DFT (LDA) gives NbTa2TiC2 [Pm, #6] (remark: doubtful: it includes the strain energy of another functional's geometry) an energy of formation of -0.6 eV/atom.
rVV10 predicts that GeS2 [P21/c] has an energy of formation of -0.4 eV/atom. In experiments on GeS2 (phase not stated), the formation enthalpy is -125.4 kJ/mol (298 K).